Ge2LaSi3 in Imm2 was studied in PET-OMAD-S (machine-learned potential), where its Voigt–Reuss–Hill shear modulus equals 49.32 GPa, its VRH Young's modulus equals 122.9 GPa, its maximum zone-centre phonon frequency ω_max of the modelled cell equals 317.9 cm⁻¹, its energy of mixing ΔE_mix (reference states: LaGe5 and LaSi5, both in space group Immm) equals 11.82 meV per atom, its ν (Hill average) equals 0.245 and its isotropic aggregate VP equals 5.181 km s⁻¹. HfV2C2 in Immm was studied in DFT (LDA), where its atomic volume equals 12 Å3/atom. Within DFT-PBEsol, Sc2InAl2N5 in R-3m is found to have a c13 of 95.83 GPa, a c33 of 479.5 GPa, a c44 of 137.0 GPa, a ν (Hill average) of 0.225, an isotropic aggregate VP of 8.896 km s⁻¹ and a transverse wave speed cT in a polycrystalline solid of 5.297 km s⁻¹. Within LAK, Al3Nb2TaTi3W3 in Imm2 (remark: doubtful: it includes the strain energy of another functional's geometry) is found to have an E_form of -0.2 eV/atom. Within MACE-MPA-0 (machine-learned potential), AlBiS3 in P2_1/m is found to have a Voigt–Reuss–Hill shear modulus of 21.09 GPa, a VRH Young's modulus of 54.52 GPa, a ν (Hill average) of 0.293, an isotropic aggregate VP of 3.927 km s⁻¹, a transverse wave speed cT in a polycrystalline solid of 2.126 km s⁻¹ and a Debye temperature ΘD from the average sound velocity of 246.1 K. Cs4Li4STe3 in I4mm was studied in DFT-PBEsol, where its lowest ω_opt(Γ) (< 0 if imaginary) equals 35.62 cm⁻¹, its average electronic part of the relative permittivity equals 4.746, its static refractive index n(0) averaged over directions equals 2.179 and its double refraction (ne − no) equals -0.097. Within DFT-PBEsol, BaCaO8W2 in I-4m2 is found to have an E_form of -2.6 eV/atom. Within DFT-HSE06, Mg3Se4Sn in P4/mmm is found to have a calculated band gap Eg of 0.0 eV. Within rSCAN, IrAsTe in Pmn21 (-1% biaxial strain in the (100) plane) is found to have an energy relative to the unstrained structure of 3.792 meV per atom and a mean in-plane stress (negative in compression) of -2.953 GPa. TiPtS2Te2 in P3m1 was studied in DFT (LDA) (remark: doubtful: it includes the strain energy of another functional's geometry), where its E_form equals -0.7 eV/atom. Within MS2, CaInPdRu in F-43m is found to have a density of electronic states g(E) within roughly 0.2 eV on either side of the Fermi level of 0.614 states/eV per atom and an average band velocity magnitude at EF of 4.727 10⁵ m/s. Mn2OsSi in F-43m was studied in OFR2 (remark: not the ground state), where its E_form equals -0.3 eV/atom.